crystal  system  theory  remark  average phonon-defect scattering rate at 2 THz [ns⁻¹]  average phonon-defect scattering rate at 3 THz [ns⁻¹]  average phonon-defect scattering rate at 4 THz [ns⁻¹]  average phonon-defect scattering rate at 6 THz [ns⁻¹]  average phonon-defect scattering rate at 8 THz [ns⁻¹]  average phonon-defect scattering rate at 12 THz [ns⁻¹]
beta-SiC  Ni interstitial defect, charge +1, 1 unpaired electron, no free-carrier scattering, 1e20 defects/cm³  PBEsol (partly with r²SCAN force constants) + T-matrix and Boltzmann transport  the same calculation in r2SCAN missed its lab check on dopants that give free carriers; the defect's scattering is probably a little low; leaves out scattering by the defect's spin or reorientation; sensitive to a small gap between the defect's levels  0.90  100  200  58  87  93